Computed values

| Compound | Symmetry | Case | Method | Remark | Result |
|---|---|---|---|---|---|
| (110)-oriented Sc2HfIn surface | P4/mmm | slab thickness = 4.6 Å | hybrid DFT (HSE06) | - | density of states within about 0.2 eV of the Fermi level 0.722 states/eV per atom |
| Sc2Co3Al | - | (10-10) thin film, ~9 Å thick, indexed on the ordered crystal's axes | hybrid DFT (HSE06) | - | density of states within about 0.2 eV of the Fermi level 0.405 states/eV per atom; spin polarisation near the Fermi level 15.38 %; largest spin moment on one atom 1.885 μB |
| (11-20)-oriented CoAg surface | P3m1 | slab thickness = 8.1 Å | DFT (PBEsol) | - | density of states within about 0.2 eV of the Fermi level 0.756 states/eV per atom; spin polarisation near the Fermi level -46.42 %; largest spin moment on one atom 1.870 μB |
| (001)-oriented Zr6Zn5In surface | Immm | slab thickness = 19.6 Å | DFT (r2SCAN) | - | density of states within about 0.2 eV of the Fermi level 0.737 states/eV per atom |
| (010)-oriented Ti3InN surface | C2/m | slab thickness = 6.2 Å | r2SCAN+SOC | - | density of states within about 0.2 eV of the Fermi level 0.892 states/eV per atom |
| (001)-oriented beta-FeB surface | Pnma | slab thickness = 7.9 Å | DFT-LDA | - | density of states within about 0.2 eV of the Fermi level 0.721 states/eV per atom; spin polarisation near the Fermi level -50.23 %; largest spin moment on one atom 1.865 μB |
| (110)-oriented VCr3 surface | Cmcm | slab thickness = 9.3 Å | SOGGA | - | density of states within about 0.2 eV of the Fermi level 0.840 states/eV per atom |
| CaIr2RhAl4 | R-3m | (10-10) surface, 6.1 Å film | DFT (r2SCAN) | - | density of states within about 0.2 eV of the Fermi level 0.367 states/eV per atom |
| (110)-oriented TiNbRu2 surface | P4/mmm | slab thickness = 8.6 Å | DFT (r2SCAN) | doubtful | density of states within about 0.2 eV of the Fermi level 0.695 states/eV per atom |
| (100)-oriented AgCu3 surface | P4/nmm | slab thickness = 8.2 Å | DFT (r2SCAN) | - | density of states within about 0.2 eV of the Fermi level 0.316 states/eV per atom |
| (001)-oriented Rh2Ni3 surface | Immm | slab thickness = 6.4 Å | DFT (PBEsol) | - | density of states within about 0.2 eV of the Fermi level 1.994 states/eV per atom; spin polarisation near the Fermi level -40.56 %; largest spin moment on one atom 0.712 μB |
| (010)-oriented V9Cu surface | Cmmm | slab thickness = 4.0 Å | DFT (r2SCAN) | - | density of states within about 0.2 eV of the Fermi level 1.475 states/eV per atom |